Computed values

1. 2H delafossite silver indium oxide: DFT-r2SCAN elastic stiffness constant C11 182 GPa, elastic stiffness constant C12 75.3 GPa, elastic stiffness constant C13 87.1 GPa, elastic stiffness constant C33 324 GPa, elastic stiffness constant C44 10.0 GPa